[r2SCAN] hafnium nitride (Fm-3m), Pᵢ, lowest-energy site, kick-out configuration with P on the N site, P coordinated by 1 N, host N displaced from lattice sites: ħω_min of the three P normal modes (frozen host) = 59 meV, second-lowest of the three local vibrational mode energies of P (host atoms fixed) = 59 meV, vibrational quantum hν of P in a rigid host (stiffest of three modes) = 70 meV
[r2SCAN] tantalum carbide (Fm-3m), interstitial P (Pᵢ) diffusion, kick-out ground state P_C, highest-energy saddle point of three-dimensional diffusion, 2 C nearest neighbours: vibrational quantum of P for the lower of two modes orthogonal to the reaction coordinate (rigid host) = 63 meV, upper local-mode energy ħω_⊥ of phosphorus transverse to the path (frozen host) = 84 meV